DFT results

Q: What does PET-OMat-S (machine-learned potential) give for CuPt-ordered GaP0.5As0.5?
A: The B0 is 66 GPa.

Q: What does PBE give for Sn2SiGe7C10 [C2]?
A: The cell volume per atom is 12.9 Å3/atom.

Q: What does HSEsol give for orthorhombic Rb2SnBr3I3 [Fmm2]?
A: The theoretical minimum direct band gap is 1.238 eV.

Q: What does PBE give for a two-dimensional (2D) nanosheet of GeSSe (+3% equibiaxial in-plane strain)?
A: The average distance from each atom to its closest neighbor is 2.529 Å, the thickness t measured between outermost atomic centres is 2.855 Å, the d_min(Ge–first shell) is 2.502 Å and the maximum distance from Ge to its first-shell neighbors is 2.582 Å.

Task: estimate the rigid-ion Morse (force field) result for rutile SnO2 [P42/mnm] (-1% uniaxial strain along [001]).
Answer: frequency of the lowest Γ-point optical mode (negative values denote imaginary frequencies) 170.6 cm-1

Q: What does LDA give for GaAl2Sb3 [P-3m1]?
A: The density of states N(E) averaged over approximately EF ± 0.4 eV is 0.556 states/eV per atom.

Q: What does SevenNet-0 (machine-learned potential) give for tetragonal ordered Mo0.5W0.5O3 [P4mm]?
A: The frequency of the lowest Γ-point optical mode (negative values denote imaginary frequencies) is -66.41 cm-1.

Q: What does r2SCAN give for Ti2TaVSi4 [Pmmm]?
A: The maximum distance from Ta to its first-shell neighbors is 2.912 Å.